Computed values

crystal  symmetry  theory  result
Ra2PoF8  Imm2  r2SCAN shifted to the HSE06 gap+SOC  static refractive index n(0) 1.71; ion-clamped dielectric constant 2.92; index of refraction n for 589 nm light 1.73; long-wavelength Δn 0.061; birefringence Δn at 589 nm 0.066; Abbe number 41
Rb4NaTl3I8  R-3m  r2SCAN+rVV10  V_zz(Na) 0.07 ×10²¹ V/m²; η_Q(Na) 0.00; Na quadrupolar coupling magnitude 0.177 MHz; highest zero-field quadrupole resonance frequency of the Na nuclei 0.088 MHz; V_zz(Tl) 1.90 ×10²¹ V/m²; η_Q(Tl) 0.69
PbGe5Br12  C2/m  r2SCAN+rVV10  average volume per atom 30.1 A^3/atom
C13H11ClO3  P2_1  r2SCAN+rVV10  number of electrons in occupied 2p states per C atom 2.7; band center ε_2p − E_VBM of occupied C states -5.12 eV; number of electrons in occupied 1s states per H atom 0.7; band center ε_1s − E_VBM of occupied H states -5.75 eV; number of electrons in occupied 2p states per O atom 4.5; band center ε_2p − E_VBM of occupied O states -3.99 eV